r2SCAN+rVV10 predicts that ScAl3N4 [P3m1] ((0001)-plane biaxial strain: +1%) has a ΔE vs. the undeformed cell of 2.470 meV per atom and a half-trace of the in-plane stress tensor (compression negative) of 3.494 GPa.

r2SCAN meta-GGA gives CdZn3Se3Te [Pmm2] (uniaxial strain ∥ [010]: +1.2%) a ΔE vs. the undeformed cell of 0.760 meV per atom and a tension-positive uniaxial stress of 0.788 GPa.

r2SCAN+D3(BJ) predicts that AlGaSnI6 [R3] (uniaxial strain ∥ [1-100]: +1%) has a ΔE vs. the undeformed cell of 0.222 meV per atom and a tension-positive uniaxial stress of 0.177 GPa.

r2SCAN meta-GGA predicts that ZnSiN2 [I-42d] ((110)-plane biaxial strain: +2%) has a ΔE vs. the undeformed cell of 11.30 meV per atom and a half-trace of the in-plane stress tensor (compression negative) of 8.653 GPa.

DFT (PBEsol) gives Mg6SeTe5 [R3] (+3% biaxial strain parallel to (10-10), zero out-of-plane strain) a ΔE vs. the undeformed cell of 14.24 meV per atom and a half-trace of the in-plane stress tensor (compression negative) of 2.248 GPa.

DFT (PBEsol) predicts that SrAgSCl [P4/nmm] (-1.2% uniaxial strain along [001]) has a ΔE vs. the undeformed cell of 0.424 meV per atom and a tension-positive uniaxial stress of -0.508 GPa.

BLYP+D3(BJ) predicts that ZnCdSSe [Cm] ((001)-plane biaxial strain: +1%) has a ΔE vs. the undeformed cell of 0.869 meV per atom and a half-trace of the in-plane stress tensor (compression negative) of 0.651 GPa.

vdW-DF2 gives BaCdOPo [P63mc] (+0.75% biaxial strain in the (10-10) plane) a ΔE vs. the undeformed cell of 0.581 meV per atom and a half-trace of the in-plane stress tensor (compression negative) of 0.404 GPa.